DFT results

crystal & symmetry & case & experimental value & functional & remark & result \\
\hline
InGaTe$_{3}$ & P6$_{3}$/mmc, #194 & - & - & GGA-PBEsol & - & lowest optical phonon at the zone centre (negative if imaginary) -98.95 cm⁻¹ \\
ThAu$_{2}$ & P6/mmm, #191 & - & - & r2SCAN+rVV10 & - & density of states within about 0.2 eV of the Fermi level 0.543 states/eV per atom; mean Fermi velocity 5.415 10⁵ m/s \\
Cs$_{4}$CaPb$_{3}$Br$_{12}$ & Im-3m, #229 & - & - & LDA & doubtful: it includes the strain energy of another functional's geometry & energy of formation -1.7 eV/atom \\
Ruddlesden–Popper Na$_{2}$La$_{2}$Ti$_{3}$O$_{10}$ & - & +4.5% (001) biaxial strain & - & GGA-PBEsol & - & energy relative to the unstrained cell 37.20 meV/atom; mean in-plane stress, positive in tension 10.47 GPa \\
In$_{6}$AlP$_{5}$As$_{2}$ & R3m, #160 & - & - & GGA-PBEsol & - & mean electron mass 0.04 m_e \\
GaB$_{2}$AsSb$_{2}$ & Imm2, #44 & - & - & PET-OMAD-S+D3(BJ) (machine-learned potential) & - & bulk modulus 93 GPa \\
h-BN & P63/mmc & +1.5% uniaxial strain along [1-100], other dimensions held & - & GFN1-xTB (tight binding) & - & energy relative to the unstrained cell 5.298 meV/atom; uniaxial stress, positive in tension 12.17 GPa \\
Zn5Ga & P-6m2 & -4.5% uniaxial strain along [1-100] & - & GGA-PBEsol & - & volume 15 Å³/atom \\
lead metagermanate & R32, #155 & - & - & GGA-PBE & - & mean electron mass 0.58 m_e \\
yttrium tantalate & I-4m2, #119 & keeping the ScTaO$_{4}$ lattice & unstrained YTaO4 (phase not stated): optical gap 5.0 eV (luminescence excitation spectrum) & PBE0 & - & theoretical band gap 4.9 eV \\
Sc4HgPb & P-6m2 & - & - & LDA & - & density of states within about 0.2 eV of the Fermi level 1.423 states/eV per atom \\
Ga$_{5}$AlN$_{6}$ & R3, #146 & uniaxially strained by +1% along [0001] & - & GGA-PBEsol & - & hole mass (harmonic mean over directions) 0.510 m_e; energy relative to the unstrained cell 1.167 meV/atom; uniaxial stress, positive in tension 3.446 GPa \\
fcc iron & - & - & bulk modulus 127 GPa (fcc, zero-pressure value from linear pressure fit, synchrotron X-ray diffraction) & GGA-PBE & not the ground state & bulk modulus 214 GPa \\
Li$_{4}$Mg & C2/m, #12 & - & - & rev-vdW-DF2 & - & volume 21 Å³/atom \\
GeSi$_{5}$N$_{8}$ & Pm, #6 & uniaxially strained by +2% along [010] & - & GGA-PBE & doubtful & energy relative to the unstrained cell 6.082 meV/atom \\
CaPbZrHfO$_{6}$ & I-4, #82 & - & - & MACE-MPA-0+D3(BJ) (machine-learned potential) & - & energy of formation -3.1 eV/atom \\
Al$_{2}$PAs & R3m, #160 & -1.2% (11-20) biaxial strain & - & PBE+D3(BJ) & - & energy relative to the unstrained cell 3.235 meV/atom; mean in-plane stress, positive in tension -1.993 GPa \\
sidorenkite (Na$_{3}$MnCPO$_{7}$) & - & uniaxially strained by -2% along [001] & - & GGA-PBEsol & - & net moment 0.4 μB/atom \\
LiPtF$_{6}$ & R-3, #148 & uniaxially strained by +0.5% along [0001] & - & GGA-PBE & - & density of states within about 0.2 eV of the Fermi level 1.012 states/eV per atom; energy relative to the unstrained cell 0.017 meV/atom; uniaxial stress, positive in tension 0.177 GPa \\
bromine trifluoride & Cmc2$_{1}$, #36 & uniaxially strained by +3% along [001] & - & GW (G0W0@PBEsol) & - & theoretical smallest direct gap 5.739 eV \\
SrHfCu2Sb4 & P4mm & - & - & PET-MAD-S 1.6 (machine-learned potential) & - & lowest optical phonon at the zone centre (negative if imaginary) 11.92 cm⁻¹ \\
InAl$_{2}$P$_{3}$ & P3m1, #156 & - & - & GGA-PBEsol & - & density 3.288 g/cm³; mean distance to the nearest neighbour 2.391 Å; lattice constant a 3.963 Å; lattice constant c 9.717 Å; mean distance from the P site to its 4 nearest neighbours 2.429 Å \\
CuAl$_{2}$B$_{6}$ & C2/m, #12 & -3.6% (001) biaxial strain & - & GGA-PBEsol & - & density of states within about 0.2 eV of the Fermi level 0.183 states/eV per atom; energy relative to the unstrained cell 23.08 meV/atom; mean in-plane stress, positive in tension -12.81 GPa \\
PbSi$_{3}$C$_{3}$Sn & P3m1, #156 & +1.6% (0001) biaxial strain & - & optB88-vdW & doubtful: the k-mesh, or the interpolation on it, may be too coarse & density of states within about 0.2 eV of the Fermi level 0.220 states/eV per atom \\